Simulation summary

Si monovacancy near the interface between Si3N4 and Si(111), Δz = 7.0 Å into Si from interface 1, site with coordination 4 (all Si)
functional: HISS
remark: one site in one model; shallow levels aren't counted
stable charge with the Fermi level at the VBM of Si: 2 e
stable charge with the Fermi level at the CBM of Si: -1 e

H interstitial close to the Si(001)/Si2N2O interface, 2.7 Å into Si from interface 1, 1 N bond(s) at q = +1, 1 Si bond(s) at q = -1
functional: HISS
remark: one site in one model; shallow levels aren't counted; its depth differs with its charge
stable charge with the Fermi level at the VBM of Si: 1 e
stable charge with the Fermi level at the CBM of Si: -1 e

substitutional Hf_Si near the interface of HfO2 with an Si(001) substrate, 2.7 Å into the Si from interface 2, the lower (001) face of Si against HfO2, at a site bonded to 4 Si
functional: HISS
remark: one site in one model; shallow levels aren't counted
stable charge with the Fermi level at the VBM of Si: 1 e
stable charge with the Fermi level at the CBM of Si: 0.00 e

Si vacancy near the interface of ZrO2/SiO2 on Si (001), at a depth of 1.7 Å in the Si from interface 1, between its upper (001) surface and SiO2, site bound to 4 Si
functional: HISS
remark: one site in one model; shallow levels aren't counted; a nearby site is lower; a lower state of another sort isn't counted; the defect moves or rebonds away from this site; includes a wider rearrangement of the stack
stable charge with the Fermi level at the VBM of Si: 2 e
stable charge with the Fermi level at the CBM of Si: -1 e